crystal & symmetry & case & functional & remark & result & measured \\
\hline
SrGeTeO$_{6}$ & P312 & - & a search for surface states (r2SCAN) & - & calculated in-gap extent of unoccupied surface states below the bulk CBM 0.06 eV; calculated in-gap extent of occupied surface states above the bulk VBM 0.29 eV; calculated energy range of the band gap covered by surface states 0.35 eV & - \\
HgMg$_{2}$Se$_{3}$ & Cc & neutral Mg vacancy & r²SCAN & - & change in net magnetic moment per vacancy 0.00 μ_B & - \\
Ba2BiInS5 & Cmc21 & - & r²SCAN & - & theoretical density 5.04 g/cm3; energy above the convex hull of competing phases -17 meV/atom; E$_{coh}$ 4.11 eV/atom & density = 5.118 g/cm³ (single crystal, 293 K, X-ray density, single-crystal X-ray diffraction) \\
PbLi$_{2}$GeS$_{4}$ & I$\bar{4}$2m & - & r2SCAN+rVV10 & - & theoretical density 4.25 g/cm3; energy above the convex hull of competing phases -21 meV/atom; E$_{coh}$ 3.79 eV/atom & density = 4.244 g/cm³ (tetragonal, 173 K, calculated from X-ray cell) \\
Cd$_{5}$Se$_{4}$S & I$\bar{4}$ & - & r²SCAN & - & calculated band gap 1.13 eV & - \\
Sn$_{2}$Ca$_{6}$O & Fm$\bar{3}$m & (331)-oriented surface & r²SCAN & may be polar & surface energy γ 0.86 J/m² & - \\
Zr2Ni2Pb & Cmmm & - & r²SCAN & - & atomic volume 18.1 Å^3/atom & - \\
natisite-type lithium vanadyl silicate & - & - & r2SCAN+U & - & net magnetization 0.00 μ_B/atom & - \\
wurtzite GaP & P63mc & - & r2SCAN+rVV10 & - & bulk modulus B 90 GPa & GaP (zincblende, F-43m): bulk modulus = 88 GPa \\
Nb5Ga3 & I4/mcm & (001) surface & r²SCAN & - & surface energy γ 2.23 J/m² & - \\
SnAg$_{2}$SeS$_{2}$ & Imm2 & - & r2SCAN+rVV10 & - & net magnetization 0.00 μ_B/atom & - \\
orthorhombic zinc germanium nitride & - & - & r²SCAN & - & donor level depth E$_{C}$ − E$_{D}$ (hydrogenic model) 28.5 meV; effective Bohr radius of a hydrogenic donor 25.0 angstrom; static relative permittivity ε$_{r}$ screening a point charge 10.1 & - \\
Zr$_{3}$Sb$_{2}$Se & Immm & - & r²SCAN & - & net magnetization 0.00 μ_B/atom & - \\
LiTi4N5 & I4/m & (001) surface, slab: large & BEEF-vdW, on RPBE's structures & - & E$_{ads}$(O) from BEEF-vdW 0.29 eV & - \\
Mn$_{2}$MoB$_{4}$ & Immm & (112)-oriented surface & r²SCAN & on (112), nearest to B and Mn & DFT-r2SCAN reaction barrier for H$_{2}$ dissociation from the adsorbed molecular precursor 0.37 eV; energy barrier for dissociating gaseous H$_{2}$ on the surface (r²SCAN) 0.244 eV; r2SCAN transition-state energy for H$_{2}$ dissociation 0.24 eV & - \\
Ga$_{4}$Se$_{3}$S & P6$_{3}$mc & (0001)-oriented surface & HSE06, as a correction to r2SCAN+rVV10 & from the mean of two unlike faces & HSE06 ionization potential 5.55 eV; E$_{vac}$ − E$_{CBM}$ (HSE06, most stable face) 3.77 eV & - \\